Computed values

tetragonal CSi$_3$ (space group No. 115) by r²SCAN → atomic volume 14.7 Å³ per atom